Simulation summary

Task: estimate the r2SCAN meta-GGA result for the vacancy-carbon pair (Vac_W–C_S) in tungstenite (tungsten disulphide) (P63/mmc) (2H polytype, at the measured lattice, charge -2).
Answer: Bader partial charge q on one sulfur atom lying 2.0 Å from the defect center -0.28 e, Bader partial charge q on one tungsten atom lying 2.2 Å from the defect center 1.44 e, Bader partial charge q on one sulfur atom lying 2.5 Å from the defect center -0.26 e, Bader partial charge q on one sulfur atom lying 2.6 Å from the defect center -0.62 e, Bader partial charge q on one sulfur atom lying 2.7 Å from the defect center -0.67 e and Bader partial charge q on one tungsten atom lying 2.9 Å from the defect center 1.26 e

Q: What does r²SCAN on r²SCAN+rVV10 geometries give for an S atom (bonded to 3 Ir of the surface) of adsorbed atomic S on bare Ir(111) (coverage 0.98 per nm²)?
A: The Bader effective charge of sulfur in the ground state is -0.21 e, the atoms-in-molecules (AIM) charge on S with the core vacancy present and its charge counted is -0.29 e and the screening electrons gained by the adsorbate with the core hole (Bader count, which overstates charge transfer) is 1.08.

Task: estimate the r²SCAN on r²SCAN+rVV10 geometries result for an S atom (bonded to H and C, and to Ni of the surface) of intact adsorbed EtSH on bare, unpassivated NiSi(010) (space group No. 62, Pnma setting, b shortest) (coverage 0.89 per nm²) (remark: the thin slab distorts; the surface is metastable, as it has a lower form; at best metastable, as a reacted form is lower).
Answer: Bader effective charge of sulfur in the ground state 0.03 e, atoms-in-molecules (AIM) charge on S with the core vacancy present and its charge counted -0.11 e and screening electrons gained by the adsorbate with the core hole (Bader count, which overstates charge transfer) 0.56